Q: What does DFT (PBEsol) give for Ni on Nb's site in Al3Nb (I4/mmm) (D022 structure) (remark: not checked against measurements)?
A: The defect formation energy relative to the lowest-energy Ni site at the Al-rich limit where a native defect becomes spontaneous is 0.00 eV, the defect formation energy relative to the lowest-energy Ni site at the Nb-rich limit where a native defect becomes spontaneous is 2.37 eV and the relative formation energy of Ni (most stable site = 0) at chemical potentials midway between the two limits is 0.32 eV.

Q: What does DFT (PBEsol) give for nickel incorporated on the aluminum sublattice in tetragonal Al3 Zr1 (I4/mmm, #139) (Wyckoff position 4c (Al), D0_23 phase) (remark: not checked against measurements)?
A: The defect formation energy relative to the lowest-energy Ni site at the Al-rich limit where a native defect becomes spontaneous is 0.78 eV, the defect formation energy relative to the lowest-energy Ni site at the Zr-rich limit where a native defect becomes spontaneous is 0.00 eV and the relative formation energy of Ni (most stable site = 0) at chemical potentials midway between the two limits is 0.00 eV.

Task: estimate the RPBE result for nickel incorporated on the silicon sublattice in orthorhombic Si2 Ti1 (Cmcm, #63) (Si (4c), 1NN: Si, 2.51 Å) (remark: not checked against measurements).
Answer: defect formation energy relative to the lowest-energy Ni site at the Ti-rich limit where a native defect becomes spontaneous 0.00 eV, defect formation energy relative to the lowest-energy Ni site at the Si-rich limit where a native defect becomes spontaneous 0.25 eV and relative formation energy of Ni (most stable site = 0) at chemical potentials midway between the two limits 0.00 eV

Q: What does RPBE give for nickel incorporated on the aluminum sublattice in monoclinic Al1 Cu1 (C2/m, #12) (Al sublattice 2d, lattice parameter β = 125°) (remark: not checked against measurements)?
A: The defect formation energy relative to the lowest-energy Ni site at the Cu-rich limit where a native defect becomes spontaneous is 0.63 eV, the defect formation energy relative to the lowest-energy Ni site at the Al-rich limit where a native defect becomes spontaneous is 1.43 eV and the relative formation energy of Ni (most stable site = 0) at chemical potentials midway between the two limits is 1.03 eV.